First-principles data

According to harmonic transition-state theory on rev-vdW-DF2, the reaction Ir(CH2CHCHCH2)(Cp)* + O* → Ir(CH2CHCCH2)(Cp)* + OH* on Ir(211) (remark: this method missed its lab check on barriers; the barrier may be far too high, as the path may not begin at the reactant's lowest pose) has a log10 of the forward rate coefficient in s⁻¹ per surface site at 200 °C, for unit coverages of the reactants of -10.0, a log10 of the forward rate coefficient in s⁻¹ per surface site at 300 °C, for unit coverages of the reactants of -5.9, a log10 of the forward rate coefficient in s⁻¹ per surface site at 400 °C, for unit coverages of the reactants of -2.9 and a log10 of the reverse rate coefficient in s⁻¹ per surface site at 300 °C, for unit coverages of the reacting species of -14.4.

According to harmonic transition-state theory on RPBE//rev-vdW-DF2, the reaction MoO2Br2* + B* → MoO2Br* + BBr* on Mo(110) has a log10 of the forward rate coefficient in s⁻¹ per surface site at 200 °C, for unit coverages of the reactants of 1.7, a log10 of the forward rate coefficient in s⁻¹ per surface site at 300 °C, for unit coverages of the reactants of 3.6, a log10 of the forward rate coefficient in s⁻¹ per surface site at 400 °C, for unit coverages of the reactants of 5.0 and a log10 of the reverse rate coefficient in s⁻¹ per surface site at 300 °C, for unit coverages of the reacting species of 6.8.